Compound	Symmetry	Theory	Remark	Highest-frequency Γ mode without LO–TO splitting [1/cm]
BeHgS₂	R3m	PET-OMAD-S (machine-learned potential)	without LO-TO splitting	592